Simulation summary

- solid Mo(C11H19N2)2(NtBu)O (C11H19N2 has SMILES CC(C)(C)c1cc(C(C)(C)C)[n-]n1), molecular crystal, space group P-1, 2 formula units per primitive cell: r²SCAN+rVV10//rev-vdW-DF2 (remark: the same calculation in rev-vdW-DF2 missed its lab check on differences between like compounds) static sublimation energy without vibrational contributions 163.6 kJ/mol, enthalpy of sublimation at 298 K, estimated as the static sublimation energy minus 2RT 158.7 kJ/mol